Simulation summary

* low-density a-InGaZnO₄ (ρ = 5.53 g/cm³), O atom (neighbours Ga at 1.85 Å (which has 5 O), Zn at 1.97 Å (5 O), Zn at 1.98 Å (5 O); 2.31 Å from the defect) with the most spin in its sphere at interstitial H (charge 0; as H on metal; nearest metals Zn at 1.8 Å, Zn at 1.8 Å, Zn at 2.8 Å, Ga at 3.1 Å and Ga at 3.1 Å): HSE06 on r2SCAN geometries (remark: a learned potential made the glass; the structure isn't a minimum in HSE06; this form is never the stable one in HSE06) s-projected atomic spin population (PAW sphere) 0.006 electrons, p spin population ρ_p inside the atom's PAW sphere 0.222 electrons
* a-InGaZnO (In:Ga:Zn = 10:1:1), Ga atom (neighbours O at 1.78, 1.80 and 1.86 Å; nearest metal Zn at 3.01 Å; 1.8 Å from the defect) at an O vacancy (charge +1; the missing O was bonded to 2 Ga and 1 Zn; nearest metals Ga at 1.8 Å, Ga at 1.9 Å, Zn at 2.1 Å, Ga at 3.2 Å and In at 3.5 Å): LAK on r2SCAN geometries (remark: a learned potential made the glass; it may ionize in a larger cell; this form is never the stable one in HSE06) s-projected atomic spin population (PAW sphere) 0.031 electrons, p spin population ρ_p inside the atom's PAW sphere 0.048 electrons, d-orbital spin population in the atom's PAW sphere 0.011 electrons
* indium gallium oxide (amorphous, 1 In per 5 Ga), Ga atom (neighbours O at 1.85, 1.90, 1.91, 1.98 and 2.13 Å; nearest metal Ga at 2.91 Å; 5.05 Å from the defect) at an O vacancy holding one H (charge 0; as H on metal; the missing O was bonded to 1 In and 3 Ga; nearest metals Ga at 1.9 Å, Ga at 2.1 Å, In at 2.3 Å, Ga at 2.3 Å and In at 3.5 Å): HSE06 on r2SCAN geometries (remark: a learned potential made the glass; it may ionize in a larger cell; this form is never the stable one in HSE06) s-projected atomic spin population (PAW sphere) 0.006 electrons, p spin population ρ_p inside the atom's PAW sphere 0.006 electrons, d-orbital spin population in the atom's PAW sphere 0.001 electrons
* indium zinc oxide (amorphous, 1 In per 1 Zn), O atom (neighbours Zn at 1.95 Å (which has 4 O), Zn at 2.01 Å (4 O), In at 2.23 Å (4 O), In at 2.30 Å (7 O); 2.72 Å from the defect) at an O vacancy (charge +1; the missing O was bonded to 1 In and 3 Zn; nearest metals In at 1.7 Å, Zn at 2.2 Å, Zn at 2.4 Å, Zn at 2.9 Å and Zn at 3.3 Å): LAK on r2SCAN geometries (remark: a learned potential made the glass; it may ionize in a larger cell; this form is never the stable one in HSE06) s-projected atomic spin population (PAW sphere) 0.005 electrons, p spin population ρ_p inside the atom's PAW sphere 0.060 electrons
* a-InGaZnO (In:Ga:Zn = 1:2:1), In atom (neighbours O at 2.07, 2.08, 2.36, 2.39 and 2.39 Å; nearest metal Ga at 3.05 Å; 2.01 Å from the defect) at an O vacancy (charge +1; the missing O was bonded to 1 In and 2 Ga; nearest metals Ga at 1.7 Å, In at 2.0 Å, Ga at 2.4 Å, Zn at 2.7 Å and Ga at 3.6 Å): LAK on r2SCAN geometries (remark: a learned potential made the glass; this form is never the stable one in HSE06) s-projected atomic spin population (PAW sphere) 0.041 electrons, p spin population ρ_p inside the atom's PAW sphere 0.043 electrons, d-orbital spin population in the atom's PAW sphere 0.010 electrons
* gallium zinc oxide (amorphous, 1 Ga per 1 Zn), O atom (neighbours Ga at 1.86 Å (which has 3 O), Ga at 1.88 Å (4 O), Zn at 1.95 Å (4 O); 3.01 Å from the defect) at an O vacancy (charge +1; the missing O was bonded to 1 Ga and 2 Zn; nearest metals Ga at 1.6 Å, Zn at 1.8 Å, Zn at 2.3 Å, Ga at 3.1 Å and Ga at 3.5 Å): r2SCAN meta-GGA (remark: a learned potential made the glass; this form is never the stable one in HSE06) s-projected atomic spin population (PAW sphere) 0.004 electrons, p spin population ρ_p inside the atom's PAW sphere 0.088 electrons
* amorphous In-Ga-Zn oxide (In:Ga:Zn = 1:3:6), Zn atom (neighbours O at 1.85, 1.88 and 1.92 Å; nearest metal Zn at 2.89 Å; 4.51 Å from the defect) at an O vacancy (charge +1; the missing O was bonded to 2 Ga and 1 Zn; nearest metals Ga at 1.7 Å, Ga at 1.7 Å, Zn at 2.0 Å, Zn at 3.1 Å and Zn at 3.5 Å): LAK on r2SCAN geometries (remark: a learned potential made the glass; this form is never the stable one in HSE06) s-projected atomic spin population (PAW sphere) 0.003 electrons, p spin population ρ_p inside the atom's PAW sphere 0.003 electrons, d-orbital spin population in the atom's PAW sphere 0.001 electrons
* a-InGaZnO (In:Ga:Zn = 1:1:4), H atom (neighbours Zn at 1.64 Å (which has 3 O), Zn at 1.78 Å (4 O); nearest O at 2.73 and 2.73 Å) at an O vacancy holding one H (charge 0; as H on metal; the missing O was bonded to 1 Ga and 2 Zn; nearest metals Ga at 1.8 Å, Zn at 1.9 Å, Zn at 2.1 Å, Zn at 3.2 Å and Zn at 3.2 Å): HSE06 on r2SCAN geometries (remark: a learned potential made the glass; this form is never the stable one in HSE06) s-projected atomic spin population (PAW sphere) 0.018 electrons